compound	symmetry	system	theory	remark	result
bixbyite In2O3	-	fluorine–magnesium complex (F_O–Mg_In), lowest-energy configuration for each charge state	r²SCAN	not checked against measurements	minimum principal component of the elastic dipole tensor for q = 0 (positive = expansive) -4.6 eV; intermediate principal elastic dipole component, charge 0 (sign convention: positive = expansive) -3.9 eV; maximum eigenvalue of the elastic dipole tensor Pij for q = 0 (positive = expansive) -3.3 eV
α-MoSi2	I4/mmm, #139	gold dopant on a molybdenum site (Au_Mo)	r²SCAN	not checked against measurements	P_min, lowest principal value of the elastic dipole tensor Pij (P > 0 for expansion) 3.4 eV; second-largest principal component of the elastic dipole tensor (positive if the defect expands the lattice) 10.7 eV; largest principal value of the elastic dipole tensor (positive for lattice expansion) 10.7 eV
m-HfO2	-	fluorine–titanium complex (F_O–Ti_Hf), lowest-energy configuration for each charge state	r²SCAN	not checked against measurements	lowest principal value of the force dipole tensor at defect charge q = +1, Fermi level at the top of the valence band (positive when it dilates the crystal) -11.2 eV; middle eigenvalue of the elastic dipole tensor, charge state +1, EF at the valence band maximum (positive for lattice expansion) -5.0 eV; elastic dipole tensor, max. principal value (q = +1, EF at VBM, > 0 for expansion) -3.5 eV
4H-SiC	-	germanium dopant on a silicon site (Ge_Si), lowest-energy configuration for each charge state	DD-r2SCAN	not checked against measurements	minimum principal component of the elastic dipole tensor for q = 0 (positive = expansive) 4.2 eV; intermediate principal elastic dipole component, charge 0 (sign convention: positive = expansive) 4.3 eV; maximum eigenvalue of the elastic dipole tensor Pij for q = 0 (positive = expansive) 4.3 eV
AlN	-	carbon–silicon complex (C_N–Si_Al), lowest-energy configuration for each charge state	r²SCAN	not checked against measurements	minimum principal component of the elastic dipole tensor for q = 0 (positive = expansive) -0.3 eV; intermediate principal elastic dipole component, charge 0 (sign convention: positive = expansive) 0.1 eV; maximum eigenvalue of the elastic dipole tensor Pij for q = 0 (positive = expansive) 0.9 eV
baddeleyite (ZrO2)	-	vacancy–hydrogen complex (V_Zr–H_i), lowest-energy configuration for each charge state	HSE	not checked against measurements	lowest principal value of the force dipole tensor at defect charge q = -3, Fermi level at the top of the valence band (positive when it dilates the crystal) -0.4 eV; middle eigenvalue of the elastic dipole tensor, charge state -3, EF at the valence band maximum (positive for lattice expansion) 4.2 eV; elastic dipole tensor, max. principal value (q = -3, EF at VBM, > 0 for expansion) 15.6 eV
α-quartz SiO2	P3221, #154	iron dopant on a silicon site (Fe_Si), lowest-energy configuration for each charge state	r²SCAN	the supercell may bias an open shell's anisotropy; not checked against measurements	minimum principal component of the elastic dipole tensor for q = 0 (positive = expansive) -0.1 eV; intermediate principal elastic dipole component, charge 0 (sign convention: positive = expansive) 1.7 eV; maximum eigenvalue of the elastic dipole tensor Pij for q = 0 (positive = expansive) 4.0 eV
GaN	-	fluorine at an interstitial site (F_i), lowest-energy configuration for each charge state	DD-r2SCAN	not checked against measurements	lowest principal value of the force dipole tensor at defect charge q = -1, Fermi level at the top of the valence band (positive when it dilates the crystal) 9.6 eV; middle eigenvalue of the elastic dipole tensor, charge state -1, EF at the valence band maximum (positive for lattice expansion) 9.6 eV; elastic dipole tensor, max. principal value (q = -1, EF at VBM, > 0 for expansion) 12.8 eV
Si	-	substitutional iridium dopant (Ir_Si), lowest-energy configuration for each charge state	DD-r2SCAN	-	minimum principal component of the elastic dipole tensor for q = 0 (positive = expansive) -4.2 eV; intermediate principal elastic dipole component, charge 0 (sign convention: positive = expansive) -4.2 eV; maximum eigenvalue of the elastic dipole tensor Pij for q = 0 (positive = expansive) 3.3 eV
MgO	Fm-3m	vacancy of O next to a vacancy of O, in its lowest form at each charge	HSE	the pair may not be bound; a doubtful electronic state; not checked against measurements	lowest principal value of the force dipole tensor at defect charge q = +2, Fermi level at the top of the valence band (positive when it dilates the crystal) 6.5 eV; middle eigenvalue of the elastic dipole tensor, charge state +2, EF at the valence band maximum (positive for lattice expansion) 7.3 eV; elastic dipole tensor, max. principal value (q = +2, EF at VBM, > 0 for expansion) 7.7 eV
alpha-Al2O3	-	carbon–carbon complex (C_Al–C_Al), lowest-energy configuration for each charge state	HSE	the supercell may bias an open shell's anisotropy; not checked against measurements	lowest principal value of the force dipole tensor at defect charge q = +4, Fermi level at the top of the valence band (positive when it dilates the crystal) -8.4 eV; middle eigenvalue of the elastic dipole tensor, charge state +4, EF at the valence band maximum (positive for lattice expansion) -3.9 eV; elastic dipole tensor, max. principal value (q = +4, EF at VBM, > 0 for expansion) 47.9 eV
AlAs	-	carbon–hydrogen complex (C_As–H_i), lowest-energy configuration for each charge state	r²SCAN	not checked against measurements	lowest principal value of the force dipole tensor at defect charge q = -2, Fermi level at the top of the valence band (positive when it dilates the crystal) -12.2 eV; middle eigenvalue of the elastic dipole tensor, charge state -2, EF at the valence band maximum (positive for lattice expansion) -11.8 eV; elastic dipole tensor, max. principal value (q = -2, EF at VBM, > 0 for expansion) -10.8 eV